Calculated properties

crystal; space group; system; functional; remark; WF [eV]
IrPt2B2; C2/m; (001) surface, 10.8 Å film; SCAN+rVV10; -; 5.2
(110) TiNb2Mo surface; Fm-3m, cubic; d_slab = 4.5 Å; HISS; -; 4.4
Ti3AuAl2; P4/mmm; (110) surface, 6.0 Å film; r2SCAN+SOC; -; 4.2
WRh3Al2; -; (101)-oriented film, film thickness ca. 11 Å, Miller indices {301} in the underlying tetragonal lattice, Ga substitution at the outermost Al positions; r²SCAN; -; 4.1
(010) LaIrIn2 surface; Cmcm, orthorhombic; d_slab = 10.2 Å; rev-vdW-DF2; -; 3.3
(110) AgZnGa surface; I4mm, tetragonal; d_slab = 12.2 Å; optB86b-vdW; -; 4.4
(001) NbRu6Al5 surface; Immm, orthorhombic; d_slab = 12.7 Å; HSE; -; 4.7
Mg3La4Sc; P4/mmm; (110) surface, 5.5 Å film; GGA-PBEsol; doubtful: the cells may differ in a second way, such as a distortion that only some of them made, so their differences needn't come from the stated change; 3.0
(10-10) GdCuIn surface; P-62m, hexagonal; d_slab = 19.2 Å; r²SCAN; -; 3.2
(10-10) Hf3RhCo2Al3 surface; P-62m, hexagonal; d_slab = 17.8 Å; r2SCAN+rVV10; -; 4.1
(101) Ru2ZnAl3 surface; P4/mmm, tetragonal; d_slab = 11.7 Å; r2SCAN-L; -; 3.9
(111) cubic TiAl3 surface; -; d_slab = 6.8 Å; GGA-PBEsol; -; 4.6
(101) Hf2IrCo2 surface; P4/mbm, tetragonal; d_slab = 9.1 Å; r²SCAN; -; 3.7
Ti6CN2O3; C2/m; (100) surface, 6.4 Å film; r²SCAN; -; 2.3
(10-10) Ca2Pd4InSn surface; P-3m1, trigonal; d_slab = 7.9 Å; rMS-RPBEl; -; 3.2
(11-20) SrMgPd4Sn2 surface; R-3m, rhombohedral; d_slab = 11.3 Å; GGA-PBEsol; -; 4.0
(100) TiIr2Ga surface; I4/mmm, tetragonal; d_slab = 6.1 Å; WC; -; 4.6
Sc2HfZn6; P6/mmm; (10-10) surface, 12.9 Å film; GGA-PBEsol; -; 4.3
RuIn3; -; (100)-oriented film, ~7 Å thick; DFT-LDA; doubtful; 4.0
VCo3Ga2; P4/mmm; (110) surface, 5.7 Å film; AM05; -; 4.4
(110) WSTe surface; F-43m, cubic; d_slab = 9.0 Å; HSE; -; 5.0
(11-20) YRhAl4Ge2 surface; R-3m, rhombohedral; d_slab = 4.1 Å; r²SCAN; -; 4.0
SrNi2In2; -; (001) film, about 10 Å thick (on the ordered crystal's own axes); mBEEF; -; 4.1
(110) AgZn4 surface; I4/m, tetragonal; d_slab = 8.7 Å; DFT-LDA; -; 4.4